Simulation summary

perovskite LaRhO$_3$(001) grown on cubic La$_2$O$_3$(110) was studied in r2SCAN+rVV10 with HSE06 band edges, where its E$_v$(LaRhO$_3$) - E$_v$(La$_2$O$_3$) equals 1.30 eV and its E$_c$(LaRhO$_3$) - E$_c$(La$_2$O$_3$) equals -1.46 eV.

Within r2SCAN+rVV10 with HSE06 band edges, Fm-3m Al(111) on P21/c La2SiO5(100) (remark: this method failed a lab check: a barrier's change between two metals on one substrate) is found to have an E$_c$ − E$_F$ at the interface of 2.01 eV and an E$_F$ − E$_v$ at the interface of 4.23 eV.

a film of Mg on HfO$_2$ was studied in r2SCAN with HSE06 band edges (remark: a learned potential made the glass; doubtful), where its E$_F$ − E$_v$ at the interface equals 4.643 eV.

hexagonal Ti$_2$AlC(0001)/monoclinic SrAl$_4$O$_7$(100) was studied in r2SCAN+rVV10, where its d$_{min}$ (film–substrate) equals 2.13 Å and its interface dipole (ID) equals 3.64 eV.

Within DFT-r2SCAN, PtV on amorphous ZrO2 (remark: a learned potential made the glass) is found to have a Φ$_m$,vac (separated metal slab) of 4.164 eV and a work of separation with slabs frozen at the interface geometry of 2.979 J/m2.

Within r2SCAN+rVV10, cubic RbH(110)/tetragonal LiOH(001) is found to have an ideal work of separation (W$_{sep}$) of 0.43 J/m2, a d$_{min}$ (film–substrate) of 1.59 Å and an interface dipole (ID) of 0.42 eV.

Ti$_2$AlC/SiGe(100) was studied in r2SCAN with HSE06 band edges (remark: this method failed its lab check), where its E$_c$ − E$_F$ at the interface equals 0.53 eV and its E$_F$ − E$_v$ at the interface equals 0.51 eV.

Within DFT-r2SCAN, the Y$_{0.8}$Sc$_{0.2}$O$_{1.09}$N$_{0.27}$/GaN interface (remark: a learned potential made the glass) is found to have a ρ (insulator) of 4.722 g cm⁻³ and an insulator ε$_∞$ of 4.418.

the copper interstitial at the interface between In$_{0.5}$Al$_{0.5}$As and the InP(001) substrate (sheet concentration of 1.43×10¹⁴ atoms/cm²) was studied in DFT-HSE06, where its segregation energy E$_{seg}$ from the InP interior equals -0.01 eV, its segregation energy E$_{seg}$ from the In$_{0.5}$Al$_{0.5}$As interior equals 0.03 eV and its solute energy within In$_{0.5}$Al$_{0.5}$As referenced to that within InP equals -0.04 eV.

a film of largely disordered Y$_3$Ru on HfO$_2$ was studied in DFT-r2SCAN (remark: a learned potential made the glass; this method failed its lab check), where its effective workfunction Φ$_{eff}$ equals 3.441 eV.

Within DFT-r2SCAN, Se in place of Ge at the interface of PdGe(001) on Ge(111) (1.2×10¹⁴ per cm²) (remark: an idealized interface; this method failed its lab check) is found to have an energy with respect to the main interfacial site when replacing Ge in the germanium interior of 2.40 eV, an energy at the substitutional site in the sixth Ge atomic layer relative to the main interface site of 2.28 eV, an energy change on moving the impurity from the main interface site to a substitutional site in the third atomic layer of Ge of 1.53 eV, an E(Ge site, 1st atomic layer of Ge) − E(main interface site) of 1.15 eV, an energy on the Ge site in the first atomic layer of PdGe relative to the main interface site of 0.00 eV and an energy on the Ge site in the fourth atomic layer of PdGe relative to the main interface site of 1.00 eV.

Within DFT-r2SCAN, ScRh$_3$/InP(100) is found to have a specific interfacial energy of -0.60 J/m2.

Within r2SCAN+rVV10, hexagonal SrPd$_5$(10$\bar{1}$0)/cubic GaN(110) (remark: this method failed a lab check: work of separation) is found to have an ideal work of separation (W$_{sep}$) of 1.98 J/m2.

Within r2SCAN+rVV10 with HSE06 band edges, cubic LiBr(100) grown on hexagonal GaN(11$\bar{2}$0) is found to have an E$_v$(LiBr) - E$_v$(GaN) of -1.31 eV and an E$_c$(LiBr) - E$_c$(GaN) of 1.62 eV.

Within DFT-r2SCAN, a film of Y$_3$Ta on ZrO$_2$ (remark: a learned potential made the glass; this method failed a lab check: effective work function on HfO₂) is found to have an effective workfunction Φ$_{eff}$ of 3.550 eV.

Within r2SCAN+rVV10, I4/mmm Pa(110) on P63/mmc MoS2(0001) (remark: this method failed a lab check: work of separation) is found to have an ideal work of separation (W$_{sep}$) of 1.76 J/m2.

orthorhombic CsO(011)/SiC(110) (F$\bar{4}$3m) was studied in r2SCAN+rVV10, where its ideal work of separation (W$_{sep}$) equals 0.47 J/m2, its d$_{min}$ (film–substrate) equals 3.28 Å and its interface dipole (ID) equals -3.10 eV.

I4/mcm Hf2Si(101) on Pna21 MgGeN2(100) was studied in r2SCAN+rVV10, where its d$_{min}$ (film–substrate) equals 1.91 Å and its interface dipole (ID) equals -0.39 eV.

Within r2SCAN+rVV10, pyrite CoS$_2$(100)/orthorhombic Sb$_2$Se$_3$(100) (remark: this method failed a lab check: work of separation) is found to have an ideal work of separation (W$_{sep}$) of 0.33 J/m2.

Within DFT-r2SCAN, CaAg/AlN(0001) is found to have a specific interfacial energy of 1.43 J/m2.

rhombohedral LaAlO$_3$(01$\bar{1}$2)/fcc Cu(100) was studied in r2SCAN+rVV10 (remark: an idealized interface; this method failed its lab check), where its inverse interface capacitance 1/C$_i$ (ions frozen) equals 2.7 m²/F and its additional equivalent oxide thickness (EOT) with clamped ions equals 0.9 Å.

Within HSE06 + SOC, the ZnSe/In$_x$Ga$_{1-x}$As (x = 0.3125) heterojunction, (110) orientation, at the in-plane lattice constant of GaAs (remark: this method failed a lab check: barrier for electrons) is found to have an E$_c$(In$_{0.3125}$Ga$_{0.6875}$As) - E$_c$(ZnSe) of -0.300 eV.

Mo$_2$B/O-terminated diamond(100) was studied in r2SCAN with HSE06 band edges (remark: this method failed its lab check), where its E$_c$ − E$_F$ at the interface equals 2.83 eV and its E$_F$ − E$_v$ at the interface equals 2.47 eV.

Within DFT-r2SCAN, the Er$_{0.6}$La$_{0.4}$O$_{1.5}$/GaN interface (remark: a learned potential made the glass) is found to have a ρ (insulator) of 7.516 g cm⁻³ and an insulator ε$_∞$ of 3.934.